CaAl2As2O7 (R32, no. 155) | DD-r²SCANH with spin-orbit coupling | smallest vertical gap relative to the band gap E_g, both from DD-r2SCANH 0.16 eV